Simulation summary

## Zr3Se2S4 in P-1
HSE06@PBE results
computed smallest direct gap: 2.145 eV

## cobalt carbonate (CoCO3) in R-3c
DFT (PBE) results
computed smallest direct gap: 0.645 eV

## Cd5S3Se2 in R3m
DFT (PBEsol) results
computed smallest direct gap: 0.579 eV

## Hg3Zn3STe5 in P3m1
hybrid DFT (HSE06) results
computed smallest direct gap: 0.483 eV

## Ga4Al3P7 in R3m
DFT (PBE) results
computed smallest direct gap: 1.734 eV

## mercuric sulfate (HgSO4) in F-43m, external pressure of 6 GPa
TPSS results
computed smallest direct gap: 2.789 eV

## Li7TaSe6 in R3
HSE06@PBE results
computed smallest direct gap: 1.705 eV

## ordered WS0.5Se1.5 in P3m1
vdW-DF-cx results
computed smallest direct gap: 1.388 eV